AgS (P6₃/mmc, hexagonal) by r2SCAN meta-GGA → absorption of a small sphere in water (400 to 700 nm) 8.2 μm²/μm³, absorption of a small sphere in water (700 to 1350 nm) 23 μm²/μm³
Cu₄InGe (F4̄3m, cubic) by r2SCAN meta-GGA → absorption of a small sphere in water (400 to 700 nm) 12 μm²/μm³, absorption of a small sphere in water (700 to 1350 nm) 3.0 μm²/μm³